Computed values

[HSEsol] tetragonal MgAlReN4 in No. 91: net spin moment = 0.00 Bohr magnetons per atom
[r2SCAN+rVV10] orthorhombic NH4Cd2F5 in No. 59: net spin moment = 0.00 Bohr magnetons per atom
[DFT (r2SCAN)] triclinic NdTiSbO6 in No. 2 (remark: 4f moments left out): net spin moment = 0.00 Bohr magnetons per atom
[DFT (PBEsol)] orthorhombic Hf6ReZn5 in No. 65: net spin moment = 0.00 Bohr magnetons per atom
[DFT (r2SCAN)] Nb2Ge in I4/mcm: net spin moment = 0.00 Bohr magnetons per atom
[DFT (r2SCAN)] KCo2S2 in I4/mmm (remark: the magnetic order is undecided): net spin moment = 0.00 Bohr magnetons per atom
[DFT (r2SCAN)] orthorhombic CoFe4Te4 in No. 25: net spin moment = 0.00 Bohr magnetons per atom
[r2SCAN+rVV10] β-Be3N2: net spin moment = 0.00 Bohr magnetons per atom